Within GGA-PBEsol, ordered Hf2In0.5Ga0.5C [R-3m] (1 + 1 superlattice) is found to have an energy of formation of -0.77 eV per atom.

Within GGA-PBEsol, AgCuAuInBi2 [Pmm2] (1 + 1 superlattice) is found to have a density of states within about 0.4 eV of the Fermi level of 0.367 states/eV per atom.

PtAg3 [Pm-3m] was studied in EAM (force field), where its volume equals 15.9 Å³ per atom.

CoCr3Nb2 [R-3m] was studied in r²SCAN (remark: doubtful: the cells may be in different spin or electronic states, so their differences needn't come from the stated change), where its density of states within about 0.4 eV of the Fermi level equals 1.293 states/eV per atom.

Ti3Ag3Pt2 [R-3m] (2 + 2 superlattice) was studied in LDA, where its calculated band gap equals 0.00 eV.

Within HSE, MoWB2O8 [P-4] (1 + 1 superlattice) is found to have a net moment of 0.17 μB per atom.

Within GGA-PBEsol, PtCoMg4Ba2 [Amm2] (1 + 1 superlattice) is found to have a density of 5.166 g/cm³, a mean distance to the nearest neighbour of 2.830 Å, a lattice constant a of 8.142 Å, a lattice constant b of 4.367 Å, a lattice constant c of 11.32 Å and a mean distance from Pt to its 6 nearest neighbours of 2.771 Å.

RbBaP [F-43m] was studied in MS2 (remark: doubtful: it includes the strain energy of another functional's geometry), where its energy of formation equals -0.69 eV per atom.

Within LDA, ordered CoSi0.5Ge0.5 [C2/m] (2 + 2 superlattice) is found to have a density of states within about 0.4 eV of the Fermi level of 0.669 states/eV per atom.

Within rev-vdW-DF2, BiSnTe3 [P21/m] is found to have a volume of 33.2 Å³ per atom.

MgCaPN3 [Cm] (1 + 1 superlattice) was studied in LDA, where its calculated band gap equals 2.76 eV.

Within GGA-PBEsol, GaCu2RuSc4 [R-3m] is found to have a density of states within about 0.4 eV of the Fermi level of 0.601 states/eV per atom.